DFT results

When B on Si's site next to N on Si's site in diamond cubic Si (space group Fd-3m) (charge -1, spin 1/2, about C3v symmetry, nucleus: Si with 4 Si at 2.36 to 2.38 Å, 3.78 Å from the atom with the most spin, mean of 6 alike) is calculated with HSE06 (remark: sensitive to the k-mesh; the isotropic part lacks core polarization), the ²⁹Si HFC Axx (principal value of smallest magnitude) is -10.5 MHz, the ²⁹Si A-tensor principal component of second-largest magnitude is -10.8 MHz and the ²⁹Si principal hyperfine coupling constant of largest magnitude is -13.8 MHz.